r²SCAN+rVV10 gives CaCoB (space group P4/nmm, tetragonal) a density of states at the Fermi energy of 0.18 per eV per atom.
r²SCAN predicts that Fe4Rh15Ir (space group P4/mmm, tetragonal) has a density of states at the Fermi energy of 0.87 per eV per atom.
r²SCAN gives Ru2IrO6 (space group P321, trigonal) a density of states at the Fermi energy of 0.36 per eV per atom.
r²SCAN gives CaMg14Sn (space group Amm2, orthorhombic) a density of states at the Fermi energy of 0.42 per eV per atom.
r²SCAN gives Sr3Ag2Ge4 (space group C2/m, monoclinic) a density of states at the Fermi energy of 0.43 per eV per atom.
r²SCAN+rVV10 predicts that Sn3Sb (space group C222, orthorhombic) has a density of states at the Fermi energy of 0.52 per eV per atom.
r²SCAN predicts that Ni3Rh2 (space group R-3m, rhombohedral) has a density of states at the Fermi energy of 0.95 per eV per atom.
r²SCAN gives DyPt2Si2 (space group P4/nmm, tetragonal) a density of states at the Fermi energy of 0.44 per eV per atom.
r²SCAN gives Ni6GaSe2 (space group I4mm) a density of states at the Fermi energy of 0.53 per eV per atom.
r²SCAN gives La2Ni3IrAs4 (space group P-4m2, tetragonal) a density of states at the Fermi energy of 0.35 per eV per atom.
r²SCAN+rVV10 predicts that La6Ir2SeS3 (space group C2/m, monoclinic) has a density of states at the Fermi energy of 0.57 per eV per atom.
r²SCAN predicts that Sc2AuSn (space group I4/mmm, tetragonal) has a density of states at the Fermi energy of 0.63 per eV per atom.